- C (carbon) [Fd-3m, cubic], ordered alloy with gallium at a site fraction x = 1/16 on the carbon sublattice, charge-neutral C15Ga cell with F-43m symmetry, sheared on the (111) plane in the [11-2] direction, remaining stresses relaxed to zero: RPBE (remark: not checked against measurements; earlier instabilities weren't tested) τ_ideal (true shear stress, first peak) 47.6 GPa, engineering shear strain γ at the ideal shear strength 22.4 %, ideal shear strength change (τ_alloy − τ_host)/τ_host -46.7 %
- MgO [Fm-3m], recoiling O atom, bonded to 6 Mg, 184-atom cell at 0 K, kicked about 3° off [211], 33° from pointing at a bonded neighbour, on a line that passes 1.1 Å from the Mg atom 1.8 Å ahead, one trajectory after a recoil of 74 eV: r2SCAN meta-GGA (remark: not checked against measurements; the pseudopotentials are a few % off in the closest collision) maximum potential energy along the trajectory relative to the perfect crystal 51.34 eV
- Ni-doped Σ9 (114)[1-10] symmetric tilt grain boundary in bcc W, on a W site at a distance of 1.3 Å from the grain boundary plane, 1 solute atom per 0.85 nm² of boundary: r2SCAN meta-GGA (remark: this method missed its lab check) segregation energy relative to a substitutional site in bulk W (negative = favorable segregation) -1.10 eV
- interstitial C at the metastable form of the coincidence interface of tetragonal MoSi2(110) with O-terminated α-quartz SiO2(0001), energetically preferred site, 1.59 nm² of interface per solute atom, 9:7 surface cells matched at 19°, mismatch strain of 4.4% and 4% taken up by SiO2: r2SCAN meta-GGA (remark: an idealized interface, with no sites tried inside the SiO2; the partner has distorted; the clean interface may be only metastable; may not be fully relaxed; the host has moments that may be an artifact) nearest Si neighbor distance of the C solute 1.82 Å, nearest Mo neighbor distance of the C solute 2.35 Å, Q_Bader(C solute) -2.57 e, C solute Voronoi volume 13.2 Å^3
- charge-compensated Gd-doped tetragonal Hf0.5Zr0.5O2 (P42/nmc) with Gd on 12.5% of cation sites and vacancies on 3.12% of O sites, polar-phase (001) in-plane lattice, ε_∥ = 0%, this phase in its lowest-energy epitaxial orientation, single quasirandom Hf14Zr14Gd4O62 supercell: HSE06 on r2SCAN+rVV10 geometries (remark: not checked against measurements; the tetragonal cell is distorted, and is tetragonal only on average; 4f levels left out) computed band-gap energy (counting any defect levels) 5.47 eV
- oxygen vacancy in amorphous Ga–Zn–O (Ga:Zn = 2:1), mean over samples: r2SCAN + transition-state theory (remark: a learned potential made the glass; not checked against measurements) Arrhenius E_a of defect diffusivity D, charge +2, 100–400 °C 1.50 eV
- Zr2Si (dizirconium silicide) [I4/mcm, tetragonal], Si_Zr center: r2SCAN meta-GGA relaxation volume in a 96-site supercell -5.8 Å^3
- rutile germanium dioxide [P42/mnm, tetragonal], Si_i center: r2SCAN with HSE06 band edges + a hydrogenic model with r2SCAN's band mass (remark: a lower state may be missing; the host's gap may be too narrow) (+1/0) charge transition level above the VBM 3.73 eV, (+1/0) charge transition level below the CBM 0.02 eV
- gas-phase reaction Ti(N(CH3)2)4 + cyclo[CH2SiH2CH2SiH2] → Ti(CH2SiH2CH2SiH2N(CH3)2)(N(CH3)2)3, second reactant: a molecular model of a carbosilane ring of two Si; surface modeled: a low-k organosilicate: ωB97X-D3(BJ) (remark: another of the model's groups binds in the highest saddle, which may lie too low) ΔS‡ (298 K, 1 bar, singlet path, vs. separated reactants) -234.9 J/(mol K), ΔZPVE from the separated reactants to the singlet TS 15.7 kJ mol⁻¹
- an isolated pair of neutral Ge and Sr atoms, lowest electronic state found, head-on collision, by centre-of-mass energy: scalar-relativistic r2SCAN (remark: not checked against measurements) r_min(E = 1000 eV) 0.613 Å, r_min(E = 3000 eV) 0.4297 Å
- gas-phase ion-pair formation e⁻ + 1,3,5-C6H3F3 → C6H3F2⁺ (SMILES Fc1c[c]cc(F)c1) + F⁻ + e⁻, parent molecule: 1,3,5-trifluorobenzene: B2GP-PLYP-D3(BJ)//ωB97X-D3(BJ) (remark: not checked against measurements) E_th (thermochemical, 0 K) 10.94 eV
- H interstitial defect near the Al2O3–GaN(0001) interface, depth 2.0 Å in amorphous Al2O3 from interface 2 (N-polar (000-1) GaN/a-Al2O3), q = +1: bonded to 1 O, q = -1: bonded to 2 Al: HSE06 hybrid DFT (remark: one site in one model; one charge is only metastable; this method missed its lab check; includes rebonding) configuration coordinate displacement ΔQ for the +1/0 transition 7.3 amu^½ Å